Computed values

Task: estimate the HSE06 result for MnFeB₃ (001) [Cmcm] (film thickness 10.3 Å).
Answer: density of states within about 0.2 eV of the Fermi level 0.200 states/eV per atom, spin polarisation near the Fermi level 11.09 % and largest spin moment on one atom 3.400 μB

Q: What does LDA give for NbNi₂Si₂ [I4/mmm]?
A: The density of states within about 0.2 eV of the Fermi level is 0.573 states/eV per atom.